Simulation summary

Task: estimate the rVV10 result for stibnite Sb2S3 [#62] (+1.5% biaxial strain in the (001) plane) (remark: without LO-TO splitting).
Answer: ω_max(Γ) 310 1/cm

Task: estimate the HSE06 result for CaSrSi [#216].
Answer: computed minimum direct band gap 0.945 eV

Q: What does PBEsol give for YPdAs [#216]?
A: The m_e* is 0.07 m0.

Task: estimate the PBEsol result for Rb2SnCl6 [R-3].
Answer: static ε_r 7.8

Task: estimate the HSE06 result for TiSi5C6 [#146].
Answer: computed minimum direct band gap 3.124 eV

Task: estimate the AM05 result for MnRhPtAl [F-43m] (remark: doubtful: it includes the strain energy of another functional's geometry).
Answer: E_f -0.63 eV atom⁻¹

Q: What does SevenNet-l3i5+D3(BJ) (machine-learned potential) give for Mo2SSe2Te [Pm] (+2% biaxial strain in the (001) plane, other dimensions held)?
A: The lowest zone-center optical phonon frequency (negative if imaginary) is 78.19 1/cm.

Q: What does PET-MAD-S 1.6 (machine-learned potential) give for In2GaAs2Sb [#164]?
A: The c44 is 37.15 GPa, the ν_VRH is 0.357, the longitudinal sound velocity v_l (polycrystalline) is 3.593 km s⁻¹, the speed of sound (shear waves, polycrystal) is 1.693 km s⁻¹ and the Debye temperature from elastic constants is 198.9 K.

Q: What does HSE06 give for VNb2Mo5 [#139]?
A: The computed energy band gap is 0.00 eV.

Task: estimate the r2SCAN result for NaYRuH6 [#216] (-2.4% biaxial strain in the (111) plane, other dimensions held).
Answer: total energy per atom referenced to zero strain 6.302 meV per atom and average of the two in-plane principal stresses (tension taken as positive) -4.689 GPa

Q: What does r2SCAN give for CaLa2YRu [#123] (on the lattice of SrLa2YRu)?
A: The c-axis resistivity–mean free path product is 21.19 10⁻¹⁶ Ω m².

Task: estimate the r2SCAN result for AlB5N6 [P3m1] (+2.25% biaxial strain in the (0001) plane).
Answer: lattice parameter a 2.704 Å, lattice parameter c 13.10 Å, ρ 3.305 g cm⁻³, average distance from each atom to its closest neighbor 1.577 Å, minimum first-shell distance around N 1.527 Å and longest N bond length in the first coordination shell 1.651 Å

Task: estimate the PBEsol result for FrRb2Ag3As2 [#166] (remark: without LO-TO splitting).
Answer: ω_max(Γ) 236 1/cm

Q: What does PBEsol give for RbK4AuP2 [R-3m]?
A: The Voigt–Reuss–Hill shear modulus is 8.37 GPa, the Hill-averaged Young's modulus is 22.23 GPa, the c11 is 38.73 GPa, the c12 is 17.65 GPa and the c13 is 8.12 GPa.

Task: estimate the PBEsol result for MgCd3S4 [#156].
Answer: lowest zone-center optical phonon frequency (negative if imaginary) 34.53 1/cm

Q: What does r²SCAN+D3(BJ) give for KLaTi2O6 [C2/m] (remark: doubtful: it includes the strain energy of another functional's geometry)?
A: The E_f is -3.26 eV atom⁻¹.

Q: What does MACE-MPA-0 (machine-learned potential) give for Al4TiO8 [#12]?
A: The Voigt–Reuss–Hill shear modulus is 90.48 GPa, the Hill-averaged Young's modulus is 229.8 GPa, the ν_VRH is 0.270, the longitudinal sound velocity v_l (polycrystalline) is 9.110 km s⁻¹, the speed of sound (shear waves, polycrystal) is 5.114 km s⁻¹ and the Debye temperature from elastic constants is 774.3 K.

Task: estimate the PBEsol result for WTiC2 [#166].
Answer: computed energy band gap 0.00 eV

Q: What does r2SCAN give for PbHgSeTe [#8] (remark: doubtful: the gap is so narrow that the bands may be inverted)?
A: The m_e* is 0.12 m0.

Q: What does LDA give for Sc3Br2ClI6 [#8]?
A: The V/N is 36.7 Å^3/atom.

Task: estimate the PBEsol result for MgCdZnO3 [#156].
Answer: E_f -1.70 eV atom⁻¹

Q: What does HSE06 give for RbSrIrH6 [#216]?
A: The computed energy band gap is 4.46 eV.

Q: What does optPBE-vdW give for TaPd2 [#71] (remark: doubtful: the average over energy may be far from the value at the Fermi level itself, and can even change the other way)?
A: The DOS near E_F (about ±0.2 eV) is 0.603 states/eV per atom.

Task: estimate the PET-OMat-S+D3(BJ) (machine-learned potential) result for Al3PAsSb [#20].
Answer: Voigt–Reuss–Hill shear modulus 37.26 GPa, Hill-averaged Young's modulus 94.86 GPa, ν_VRH 0.273, Vickers hardness H_V from an empirical formula 5.626 GPa, longitudinal sound velocity v_l (polycrystalline) 5.756 km s⁻¹ and speed of sound (shear waves, polycrystal) 3.216 km s⁻¹